Computed values

At the HSE06 level, MgCdSSe [No. 25] (+1.6% biaxial strain in the (010) plane, other dimensions held) shows a calculated band gap of 2.6 eV.